Computed values

[r²SCAN] Ca5P3F (P6_3/mcm, hexagonal): formation energy from the elements = -1.83 eV/atom
[r²SCAN] Ba(AsF6)F (P-1): formation energy from the elements = -3.01 eV/atom
[r²SCAN+rVV10] AsSe2 (C2, monoclinic): formation energy from the elements = -0.10 eV/atom
[r²SCAN+U] Ag2CuFeO4 (P2/m, monoclinic): formation energy from the elements = -0.87 eV/atom
[r²SCAN+rVV10] Sr2Bi2O2Te3 (C2/m, monoclinic): formation energy from the elements = -1.55 eV/atom
[r²SCAN] Ag2CdZn3Ga2S8 (P1, triclinic): formation energy from the elements = -0.78 eV/atom
[r²SCAN+U] BaCo2(PO4)2 (P2_1/c, monoclinic): formation energy from the elements = -2.45 eV/atom
[r²SCAN+U] MnIn2F6 (P-1, triclinic): formation energy from the elements = -2.65 eV/atom
[r²SCAN+U] YVO3 (C2/c, monoclinic): formation energy from the elements = -3.24 eV/atom
[r²SCAN] Ag2Al2SeS3 (C2, monoclinic): formation energy from the elements = -0.87 eV/atom
[r²SCAN] GdH3 (gadolinium trihydride) (P-3c1, trigonal): formation energy from the elements = -0.67 eV/atom
[r²SCAN] Ca2NCl (calcium nitride chloride) (R-3m, rhombohedral): formation energy from the elements = -1.83 eV/atom
[r²SCAN] YScO3 (yttrium scandate) (Imma, orthorhombic): formation energy from the elements = -3.79 eV/atom
[r²SCAN] Li4NbO4 (I4/m, tetragonal): formation energy from the elements = -2.31 eV/atom
[r²SCAN+rVV10] HgZnTe2 (Pmn2_1, orthorhombic): formation energy from the elements = -0.34 eV/atom
[r²SCAN+U] palladium cobaltate delafossite: formation energy from the elements = -1.00 eV/atom